Computed values

Task: estimate the r²SCAN result for Mn2Mo (C2/m) (remark: doubtful).
Answer: mean distance from the Mn site to its 14 nearest neighbours 2.819 Å